First-principles data

- an extra Rh atom in organosilicate glass (SiCOH) with CH2 as a quarter of its bridges, mean over cells' lowest sites: r2SCAN (remark: not checked against measurements; the glass is a bond-switching model) transition level above valence band (+1/0) 1.99 eV, transition level above valence band (0/-1) 3.40 eV
- monoclinic Ga$_{2}$O$_{3}$, gallium-site aluminum complexed with an oxygen vacancy (Al$_\text{Ga}$–V$_\text{O}$), on the O site with 3 Ga neighbours at a mean 1.91 Å and the Ga site with 6 O neighbours at a mean 2.00 Å, net spin 1 μB at charge +1 and 0 μB at charge 0, in a metastable form at charge 0: DD-r2SCAN + one-dimensional multiphonon theory with HSE06 coupling (remark: one charge is never the lowest (negative U); the pair isn't bound at some charges; one vibration describes it poorly; near or past the s-wave limit, so it only shows fast capture; such values missed their lab check badly, and real capture can be far faster) direct multiphonon capture cross-section at 300 K (electron capture at charge +1) 2.7e-13 cm²
- monolayer In$_{2}$SSe$_{2}$ in the α-In$_{2}$Se$_{3}$ structure with atomic sequence Se–In–S–In–Se from bottom to top, uniform polarization reversal at fixed lattice: LDA (remark: not checked against measurements) switching barrier 54.17 meV per 5-atom cell
- Ti(CH$_{3}$)Cl$_{3}$* → TiCl$_{3}$* + CH$_{3}$* on Si/Ti-terminated Ti$_{5}$Si$_{3}$(0001): RPBE//rev-vdW-DF2 (remark: a stray imaginary mode, so a lower structure may lie near; the program warned about an electronic state; it probably has a faster way to split) energy of the transition state relative to the gas-phase reactant -0.81 eV
- α-Al2O3 (space group R-3c), interstitial Fe, net spin 0 μB at charge +2 and 1 μB at charge +1, in a metastable form at charge +1: DD-r2SCAN (remark: the spin is unsure; a lower electronic state was found; a real capture probably passes through an excited state; from an extrapolated curve; such barriers missed their lab check, and real ones can be far lower) classical capture barrier from the configuration-coordinate curves (electron capture at charge +2) 0.84 eV
- SiO$_{2}$ (amorphous, dried, strained and exposed Si, free OH: 1.4/nm²), intact adsorbed HfCp2Me2, coverage 0.69 per nm²: r2SCAN on r2SCAN+rVV10 geometries (remark: one small patch, and a learned potential made the glass; the surface is metastable, as it has a lower form; partly dissociated, with a bond stretched by over 18%; at best metastable, as a reacted form is lower) shift of the vacuum level by the adsorbate (relative to the adsorbate-free surface) -1.76 eV
- amorphous-phase Hf$_{2}$Si$_{2}$O$_{5}$N$_{2}$, reaction Hf-N + H2 → Hf-H + H-N of one molecule with one Hf-N bond, at one 2.05 Å bond picked for a low product, with the attacked Hf bonded to 3 N and 3 O, and the leaving N to 1 Si and 2 Hf at angles of 116° and 130° to the bond: r2SCAN+rVV10 (remark: a learned potential made the glass; the attacked bond doesn't fully break) zero-point correction to the transition-state energy (relative to the free gas and the empty glass) 0.12 eV
- pristine (100) face of TiC, ordered monolayer of the carboxylic acid C5H10O2 (R-COOH → RCOO* + ½ H2, R = butyl), 4.29 molecules per nm², 2 per cell: rev-vdW-DF2 (remark: not checked against measurements) reaction energy per molecule (from the uncoated surface and the gas, negative if favourable) -1.27 eV, reaction energy per area (from the uncoated surface and the gas, negative if favourable) -5.4 eV/nm², work function of the uncoated surface 4.69 eV
- interstitial O atom in the vicinity of the a-Al$_{2}$O$_{3}$/a-In$_{3}$GaZn$_{2}$O$_{8}$ interface, 2.7 Å into the amorphous In3GaZn2O8 from interface 1, bonded to 1 In + 1 O + 1 Zn at charge +1, bonded to 2 Ga + 1 In at charge -2, Fermi level at the VBM of amorphous In3GaZn2O8, against O2 molecules: HISS (remark: one site in one model; the defect moves or rebonds away from this site; not converged with the cell's size; not checked against measurements) formation energy (charge 0) 0.85 eV
- AlSb (F-43m) with Ge on 3.12% of the Sb sites (5.4×10²⁰ cm⁻³), periodic array of neutral dopants, at the undoped r2SCAN+rVV10 lattice, no spin-orbit coupling: TASK on r2SCAN geometries (remark: not checked against measurements) number of free holes per dopant 1
- interstitial H atom in the vicinity of the a-La$_{2}$O$_{3}$/a-SiO$_{2}$ interface, 1.8 Å into the amorphous La2O3 from interface 2, bonded to 1 O at charge +1, bonded to 3 La at charge -1: HISS (remark: one site in one model; includes a wider rearrangement of the stack; not converged with the cell's size; the same calculation in HSE06 missed its lab check) transition level above valence band of amorphous La2O3 (+1/-1) 3.45 eV
- antipolar orthorhombic (Pbca) ZrO2 with Ca on 6.25% of the cation sites and compensating vacancies on 3.12% of the O sites, clamped to the polar phase's (111) plane at 0% biaxial strain, in its own lowest orientation, one quasi-random Zr30Ca2O62 cell: PBEsol (remark: not checked against measurements) shortest edge of the pseudocubic cell 5.038 Å, middle edge of the pseudocubic cell 5.117 Å, longest edge of the pseudocubic cell 5.248 Å